r²SCAN+rVV10 gives the reaction Hacac → C5H7O2* + H* (by C-H scission; Hacac = acetylacetone (enol)) on bare Ru(0001) (1.01 nm² cell) a qB(reacting C, TS) from Bader charge analysis of -0.11 e and a qB(reacting H, TS) from Bader charge analysis of -0.02 e.